{"formula": "wet-etch reaction in which aqueous OH⁻ breaks the Si-Si bond of silicon modeled as a SiH2(SiH3)-SiH3 cluster", "case": "with 2 extra explicit water molecules and 1 M etchant, via an associative route", "xc": "ωB97M-V/SMD//B3LYP-D4", "remark": "this method missed its lab check", "Gibbs free energy of the reactant complex relative to the separated reactants at 25 °C [kJ/mol]": 31.2, "relative Gibbs energy of TS1 (Si-O formation, 25 °C, separated reactants taken as zero) [kJ/mol]": 36.5, "Gibbs free energy of the first intermediate (adduct) relative to the separated reactants at 25 °C [kJ/mol]": 22.5, "Gibbs free energy of TS2 (Si–Si bond cleavage) relative to the separated reactants at 25 °C [kJ/mol]": 38.4, "Gibbs energy of the 2nd intermediate with respect to the infinitely separated reactants at 25 °C (bond ruptured, new group attached to the centre) [kJ/mol]": 21.0, "G_rel of the 3rd TS (H transfer, T = 25 °C, zero at separated reactants) [kJ/mol]": 25.0}
{"formula": "TaAl3", "sg": "I4/mmm", "case": "D022 structure, under a constant hydrostatic pressure of 8 GPa, in tension along [001], other stresses relaxed, stress and strain counted from the hydrostatic state", "xc": "DFT-r2SCAN", "remark": "not checked against measurements; approximate; only a few wavevectors were tested", "soft-phonon-limited theoretical strength (true stress) [GPa]": 37.3, "tensile ε_eng at instability onset [%]": 17.1}
{"formula": "bixbyite In2O3", "sg": "Ia-3", "case": "Ga on In's site next to interstitial O, charge +1, spin 1/2, on the In site with 6 O at a mean 2.19 Å, about C1 symmetry, nucleus: In with 6 O at 2.13 to 2.24 Å, 4.7 Å from the atom with the most spin", "xc": "PBEsol on HSE06 geometries", "remark": "the isotropic part lacks core polarization", "indium-115 isotropic HFC constant [MHz]": -12.5, "¹¹⁵In anisotropic HF coupling A_aniso (A∥ = A_iso + 2A_aniso) [MHz]": 1.88}
{"formula": "alpha-quartz silicon dioxide", "case": "B–Hf complex (B_Si–Hf_Si), charge 0, spin 1/2, about C1 symmetry, nucleus: Si with 4 O at 1.61 to 1.63 Å, 3.89 Å from the atom with the most spin", "xc": "PBEsol on HSE06 geometries", "remark": "the isotropic part lacks core polarization", "²⁹Si Fermi contact term [MHz]": 1.30, "²⁹Si dipolar hyperfine coupling T (A∥ = a_iso + 2T) [MHz]": -0.17}